At the DFT-PBEsol level, La₃Mg₃Ni₂Al(112̄0) surface in P6̄2m, hexagonal (no spin) shows a specific surface energy of 0.99 J/m².

According to r2SCANh, MoTe in P2₁3, cubic has a ΔEf of 0.33 eV per atom.

At the the study of adsorption in HSE06 (starting from r2SCAN's structures) level, Ta₁₂TlGe₃C₆Se₆(0001) surface in P6̄2m, hexagonal shows a DFT-HSE06 adsorption energy of atomic oxygen of 2.70 eV.

According to r2SCAN+rVV10, Sc₂Ta₂W₃Re₂ in P3̄m1, trigonal has a bulk modulus K of 223 GPa.

According to DFT-r2SCAN, FeNiAl2 in R-3m has a magnetization M of 0.00 μ_B/atom.

At the DFT-HSE06 level, Ca₂Si₅N₈ in P2₁, monoclinic shows a computed lowest direct bandgap of 4.71 eV, a mass density of 3.14 g/cm^3 and an E_hull (compound itself excluded from the hull) of 29 meV/atom.

At the DFT-HSE06 level, K₅(CN₂)₂Br in I4/mmm, tetragonal shows a computed lowest direct bandgap of 4.18 eV and a computed energy gap including spin-orbit interaction of 3.77 eV.

According to DFT-r2SCAN, Mg₂ZnO₃ in Cmcm, orthorhombic has a splitting between the lowest and next conduction bands at the conduction band minimum of 2.65 eV, a minimum splitting between the top two valence bands near the VBM of 0.00 eV, a smallest principal effective mass of holes of 0.57 mₑ, a splitting between the spin-up and spin-down valence band maxima of 0.00 eV and a splitting between the top two valence bands at the VBM of 0.02 eV.

At the a learned potential, on slabs that it relaxed and DFT didn't level, KLiCu₂Si₄O₁₀F₂ in P1̄, triclinic shows a ⟨γ⟩_Wulff (MLIP-relaxed slabs, not DFT-relaxed) of 0.58 J/m², a percentage area of the dominant form in the equilibrium habit, from slabs optimised with a machine-learned interatomic potential and not DFT of 64 %, an equilibrium morphology flatness from MLFF-optimised slabs without DFT re-optimisation of 3.46, an elongation of the Wulff construction from slabs optimized with a machine learning interatomic potential but not with DFT of 1.03 and a sphericity of the equilibrium crystal shape from slabs relaxed with a machine-learning potential rather than DFT of 0.68.

At the DFT-r2SCAN level, YAgF₄ in Pnma, orthorhombic shows a computed electronic band gap of 2.89 eV.

According to DFT-r2SCAN, Mg₂SnSiN₄ in I4̄2m, tetragonal has a bulk modulus K of 164 GPa.

At the DFT-r2SCAN level, PbSiC₂ in P4̄m2, tetragonal shows a magnetization M of 0.00 μ_B/atom.

According to r2SCAN+rVV10, MgZnBe₂Se₄ in I4̄, tetragonal has a bulk modulus K of 69 GPa.

At the DFT-r2SCAN level, Ta₃Au(213̄1) surface in R3̄m, rhombohedral shows a specific surface energy of 2.43 J/m².

According to DFT-r2SCAN, La₆WO₁₂ in R3̄, rhombohedral has a ΔEf of -3.50 eV per atom. In the lab, La6WO12 (phase not stated) shows a formation enthalpy of -6412 kJ/mol.

At the G₀W₀@r2SCAN level, N₂O₃ in P4̄2₁m, tetragonal shows a computed smallest direct gap from G0W0 with spin-orbit coupling of 6.90 eV and a computed minimum direct gap minus fundamental gap from G0W0 with spin-orbit coupling of 0.00 eV.

According to DFT-r2SCAN, Ba₆Mg₁₉In₄ in P1, triclinic has a ΔEf of -0.20 eV per atom.

At the DFT-r2SCAN level, Ho₂ZrRu₂Si₃ in Cmcm, orthorhombic shows an average volume per atom of 18.2 Å^3/atom.

According to DFT-r2SCAN, BaSrCa₅Bi₂SiO₆ in Amm2, orthorhombic has a ΔEf of -2.61 eV per atom.

According to DFT-HSE06, NiCu₁₁Ge₃Sb in P2₁/m, monoclinic has a mass density of 8.71 g/cm^3 and an E_hull (compound itself excluded from the hull) of 32 meV/atom.

According to DFT-r2SCAN, Sc₃Hf₆Co₈ in I4/mmm, tetragonal has a highest magnetic moment on any atom of 1.40 μ_B, a magnetisation μ0M of 0.29 T, an absolute DOS spin polarization at EF of 67 % and a magnetic energy difference ΔE = E_other − EFM (lowest-energy other order) of 6 meV per magnetic atom.

According to r2SCANh, TlZn₆Be₆AuS₁₄ in R3, rhombohedral has a computed electronic band gap of 1.88 eV.

At the derived from HSE06, and from the study of a defect (r2SCAN, against HSE06's band edges, with one trapped carrier's self-interaction removed) level, substitutional B on the Si site in KAgZnSiO₄ in Pc, monoclinic shows a depth of the dopant acceptor level from the nearest band edge of 1.57 eV.

At the PBE0 level, LiLa₂LuSi₂O₈F₂ in P2₁, monoclinic shows a magnetization M of 0.00 μ_B/atom.